Compound, Symmetry, Case, observed, Functional, Result
BiRh₆Mg₅, "C2/m, no. 12", "neutral magnesium vacancy (site 2 of 3), 36-atom cell, from the pure elements", -, PET-MAD-S 1.6 (machine-learned potential), defect formation energy 3.5 eV
Co2ZnAl3, P4/mmm, "(110) surface, 6.1 Å film", -, r²SCAN, surface formation energy 1.6 J/m2
iron monoboride, "Cmcm, no. 63", -, "FeB (FeB type, Pnma): saturation moment per atom 0.56 μB (bulk magnetic measurements)", DFT-LDA, magnetic moment per atom 0.5 μ_B/atom
AgS₂, "Cc, no. 9", "neutral sulfur vacancy (site 4 of 4), 36-atom cell", -, HSE, calculated widest gap in the density of states around EF 2.086 eV; calculated energy of the lowest unoccupied state relative to the highest occupied state 2.086 eV